[r2SCAN+rVV10] LiMgPtSb(111) slab (F-43m): surface energy = 0.75 J/m2
[VASP (PBE+U)] 10 nm layer of Ga21In15N36:Ba: level above the valence edge = 0.9892 eV, barrier to electron capture = 0.0931 eV, log10 of the SRH lifetime = -9.04 s, internal quantum efficiency at 1000 A/cm² = 4.41 %
[DFT-r2SCAN] rock-salt caesium bromide: volume = 49.0 Å³/atom
[DFT-PBEsol] cation-initiated AlSb on AlGa3Sb4 under −0.6% strain: size of the barrier's strain = 1.16 %
[r2SCAN with independent particles and HSE06's gap, where absorption reaches 1 per μm] TlZnF3 (Pm-3m), gap: HSE06, wavelength: 589, thickness: 500 (remark: by direct transitions alone, 0.16 eV above the indirect gap): photon energy at which absorption reaches 1 per μm = 5.22 eV
[DFT-PBE] surface of HS–Si–Si(NH)–OCH3 dimers at a strain of −0.5%: strain and crowding energy = 0.98 eV per dimer, ionisation energy = 3.93 eV
[r2SCAN+rVV10] ilmenite-type TiSnO3: net moment = 0.00 μB/atom
[DFT-r2SCAN] SrMg2H6 (P4/mmm): volume = 12.7 Å³/atom
[DFT-r2SCAN] PrNiHgH2 (P63/mmc), (10-12) surface, no spin: surface energy = 0.88 J/m2
[PET-MAD, on a structure that it relaxed and DFT didn't] Rh2Si (Pnma), (210) surface: adsorption energy of COOH by a learned potential, which relaxed the structure = -1.90 eV, adsorption energy of HCOO by a learned potential, which relaxed the structure = -1.94 eV, adsorption energy of COOH less that of HCOO by a learned potential, which relaxed the structure = 0.03 eV
[DFT-PBE] NbRh3 (I4/mmm), (112) surface: work function = 4.80 eV
[DFT-r2SCAN] CoPt4CuAl2 (I4/mmm): net moment = 0.00 μB/atom
[DFT-r2SCAN] CuNbF6 (P312): energy of formation = -2.82 eV/atom
[DFT-HSE06] Y4Te3S4 (C2/m): calculated band gap = 1.63 eV
[DFT-r2SCAN] CaPtAlSi2 (I4mm): net moment = 0.00 μB/atom
[DFT-r2SCAN] Li2BaPd2 (I4/mmm), (112) surface: work function = 3.24 eV
[r2SCAN+rVV10] monoclinic strontium chromate(VI): net moment = 0.00 μB/atom
[our DFT code (PBEsol)] Si: silicon with 1 C and 2 In added, and 2 Si removed, structure 34afb0: energy from the start = -1.80 eV
[HSE06, with the vacuum from r2SCAN] CsLaO2(0001) slab (P-3m1): ionisation energy by HSE06 = 2.15 eV, electron affinity by HSE06 = -0.17 eV
[VASP (PBEsol with hybrid band edges)] WSe2 (dopant: Nb, doping density: 10^16/cm³, growth: 1025 °C at anion share 0.6): log10 of the holes per cm³ = 15.92, acceptor level = 0.139 eV, log10 of the solubility per cm³ = 20.80, supersaturation = -1.87 eV
[DFT-r2SCAN] Ce2CoGe (Pmmn) (remark: the magnetic order is undecided): largest atomic moment = 1.03 μB, magnetisation = 0.16 T, size of the spin polarisation at Fermi level = 32 %, lead of parallel spins over the best other order = 2 meV per magnetic atom
[DFT-r2SCAN] NiZr2S4 (P-3m1): density = 4.53 g/cm³, energy above competing phases = 7 meV/atom, cohesive energy = 5.54 eV/atom, states at Fermi level = 0.02 per eV per atom
[DFT-r2SCAN] IrPt3Al4H (R3), no spin: density = 12.44 g/cm³, cohesive energy = 5.37 eV/atom, states at Fermi level = 0.115 per eV per atom
[DFT-r2SCAN] HfCdB (P-3m1): mean surface energy of the equilibrium shape = 1.49 J/m², share of the equilibrium shape on its main form of face = 39 %, flatness of the equilibrium shape = 1.65, elongation of the equilibrium shape = 1, sphericity of the equilibrium shape = 0.89, formation energy of a 5 nm particle = -0.363 eV per atom
[DFT-PBE] ThCr2Si2-type BaRh2As2 (I4/mmm), (001) surface, another cut: surface energy = 0.61 J/m2
[DFT-PBE] Cu Σ5(210) GB with both B and Y: work of separation = 2.57 J/m², segregation energy = -1.72 eV per solute, segregation energy of the least bound solute = -1.61 eV, boundary expansion = 1.14 Å
[DFT-r2SCAN] SrNiGa2 (Cmcm): net moment = 0.00 μB/atom
[DFT-r2SCAN] Y2NiIn (Pmc21): volume = 24.1 Å³/atom
[r2SCAN+rVV10] BaGaSnH(01-11) slab (P3m1) (remark: may be polar): surface energy = 0.89 J/m2
[r2SCAN+rVV10] Na3TcO5 (P4/nmm): density = 3.11 g/cm³, energy above competing phases = 52 meV/atom, cohesive energy = 4.44 eV/atom
[DFT-r2SCAN] thallium aluminum molybdate (P-3m1): net moment = 0.00 μB/atom
[our DFT code (r2SCAN)] Ca/3-layer MgS/Si(110) heterostructure: electron barrier = 0.744 eV